A surface Pd atom (bonded to H and 9 Pd; level with the adsorbate-free surface's top heavy atom; one of 2 alike) beside reacted B2H6 (split into B2H5 (on Pd) and H (on Pd)) on pristine Pd(111) (adsorption density 0.95 nm⁻²) was studied in r2SCAN+rVV10 (remark: other products may be lower), where its length of the Pd–H bond equals 1.76 Å, its d_min(Pd–Pd) equals 2.69 Å and its longest Pd–Pd bond length equals 2.81 Å.